DFT results

near-interface P_Si–H complex in HfO₂/SiO₂/Si₀.₇₅Ge₀.₂₅(001) with Si₀.₇₅Ge₀.₂₅ strained to Si (7.3 Å into the Si₀.₇₅Ge₀.₂₅ from interface 1, its upper (001) face against SiO₂) was studied in HISS (remark: one site in one model; the passivant doesn't stay bonded at the defect; its depth differs with its charge; the same calculation in HSE06 missed its lab check), where its +2/0 trap level above the Si₀.₇₅Ge₀.₂₅ valence band edge equals 0.29 eV.
a near-interfacial germanium vacancy in a SiO₂/Si₀.₇₅Ge₀.₂₅ heterostructure ((001) orientation, Si₀.₇₅Ge₀.₂₅ strained to match Si) (6.1 Å deep in Si₀.₇₅Ge₀.₂₅ from interface 2, site coordinated by 1 Ge and 3 Si) was studied in r²SCAN (remark: one site in one model; one charge is only metastable; a nearby site is lower; a lower state of another sort isn't counted; not converged with the cell's size; the same calculation in HSE06 missed its lab check), where its -1/-2 trap level above the Si₀.₇₅Ge₀.₂₅ valence band edge equals 0.60 eV.